Simulation summary

When CoNbO4 (space group C2/m) is calculated with BEEF-vdW, the mass density is 4.90 g/cm^3 and the energy above the lowest-energy combination of other phases is 46 meV per atom. When PtVO4 (space group Cmmm) is calculated with r2SCAN+U, the mass density is 8.29 g/cm^3 and the energy above the lowest-energy combination of other phases is 6 meV per atom. When SbP3O9 (space group Cc) is calculated with r²SCAN, the mass density is 3.07 g/cm^3, the energy above the lowest-energy combination of other phases is 0 meV per atom and the cohesive energy per atom is 5.04 eV/atom. When Hf6FeGa2 (space group P-62m) is calculated with r²SCAN, the mass density is 12.19 g/cm^3, the energy above the lowest-energy combination of other phases is 33 meV per atom, the cohesive energy per atom is 5.71 eV/atom and the D(EF) is 1.00 per eV per atom. We ran r²SCAN on Na2BeB2O5 (space group C2/c) and found that its mass density is 2.53 g/cm^3, its energy above the lowest-energy combination of other phases is -14 meV per atom and its cohesive energy per atom is 5.81 eV/atom. We ran r²SCAN on ordered BeSn0.5Ge0.5P2 (space group I-4) and found that its mass density is 3.70 g/cm^3, its energy above the lowest-energy combination of other phases is 15 meV per atom and its cohesive energy per atom is 3.84 eV/atom. When Tm3Zr (space group P21/m) is calculated with r²SCAN, the mass density is 8.74 g/cm^3, the energy above the lowest-energy combination of other phases is 41 meV per atom and the D(EF) is 0.86 per eV per atom. When (S8)3(AsI3) (space group R3m) is calculated with r²SCAN, the mass density is 2.43 g/cm^3, the energy above the lowest-energy combination of other phases is -1 meV per atom and the cohesive energy per atom is 2.78 eV/atom. In experiments on ThB4 (P4/mbm), the density is 8.45 g/cm³ (tetragonal) and the cohesive energy is 6.38 eV per atom (tetragonal, atomization energy from thermochemical data at 298 K). When ThB4 (space group P4/mbm) is calculated with r²SCAN, the mass density is 8.42 g/cm^3, the energy above the lowest-energy combination of other phases is -137 meV per atom, the cohesive energy per atom is 6.79 eV/atom and the D(EF) is 0.21 per eV per atom. When TaCoNi2 (space group Amm2) is calculated with r²SCAN, the mass density is 12.49 g/cm^3, the energy above the lowest-energy combination of other phases is 12 meV per atom, the cohesive energy per atom is 5.75 eV/atom and the D(EF) is 0.24 per eV per atom. We ran r2SCAN+rVV10 on K4ZrTe4 (space group P42/nmc) and found that its mass density is 3.38 g/cm^3, its energy above the lowest-energy combination of other phases is -6 meV per atom and its cohesive energy per atom is 3.41 eV/atom. When Sr2Ag3Ga5 (space group Ibam) is calculated with r²SCAN, the mass density is 6.53 g/cm^3, the energy above the lowest-energy combination of other phases is 27 meV per atom, the cohesive energy per atom is 3.01 eV/atom and the D(EF) is 0.38 per eV per atom. We ran r2SCAN+rVV10 on AlSiCN (space group P3m1) and found that its mass density is 3.25 g/cm^3, its energy above the lowest-energy combination of other phases is 39 meV per atom and its cohesive energy per atom is 6.23 eV/atom. We ran r²SCAN on pyrochlore Lu2Sn2O7 and found that its mass density is 8.50 g/cm^3, its energy above the lowest-energy combination of other phases is -18 meV per atom and its cohesive energy per atom is 5.98 eV/atom. When NaPtAlO4 (space group Imma) is calculated with r2SCAN+rVV10, the mass density is 6.65 g/cm^3, the energy above the lowest-energy combination of other phases is 5 meV per atom and the cohesive energy per atom is 5.13 eV/atom. We ran r2SCAN+rVV10 on ZnAl2GeN4 (space group I-42m) and found that its mass density is 4.77 g/cm^3, its energy above the lowest-energy combination of other phases is 9 meV per atom and its cohesive energy per atom is 5.08 eV/atom.